Crystal, Symmetry, System, Functional, DOS near EF (about ±0.2 eV) [states/eV per atom], Total energy per atom referenced to zero strain [meV per atom], Mean in-plane normal stress in the tension-positive convention [GPa]
ZnIr2Si2, P-3m1, (0001) plane strained biaxially by +1.5%, DFT-PBE, 0.319, 0.323, 0.099